{"formula": "monoclinic HfO₂", "case": "(C_O–Si_Hf) defect complex, on the O site with 4 Hf neighbours at a mean 2.20 Å, net spin 1 μB at charge -1 and 0 μB at charge -2", "xc": "HISS", "remark": "one charge is never the lowest (negative U); such values missed their lab check", "luminescence band width at 0 K for capture of an electron by the defect with charge -1 [eV]": 0.53}
{"formula": "beta-Si3N4", "sg": "P63/m", "case": "B on Si's site next to C on N's site, on the N site with 3 Si neighbours at a mean 1.73 Å, net spin 0 μB at charge +2 and 1 μB at charge +1", "xc": "HSE06 hybrid DFT", "remark": "such values missed their lab check", "luminescence band width at 0 K for capture of an electron by the defect with charge +2 [eV]": 0.60}
{"formula": "α-Al2O3", "sg": "R-3c", "case": "Si on Al's site next to interstitial H, net spin 1 μB at charge -1 and 0 μB at charge -2, in a metastable form at charge -2", "xc": "HSE06 hybrid DFT", "remark": "such values missed their lab check", "PL band width W(0 K) for hole capture by the -2 state [eV]": 0.82}
{"formula": "ordered Hf₀.₅Zr₀.₅O₂", "sg": "No. 7", "case": "(Sc_Hf–V_O) defect complex, on the O site with 2 Hf + 2 Zr neighbours at a mean 2.19 Å, net spin 1 μB at charge -2 and 0 μB at charge -3, in a metastable form at charge -3", "xc": "r2SCAN meta-GGA", "remark": "the pair isn't bound at some charges; one charge would lose its carrier to a band; the host also self-traps holes; such values missed their lab check", "PL band width W(0 K) for hole capture by the -3 state [eV]": 0.45}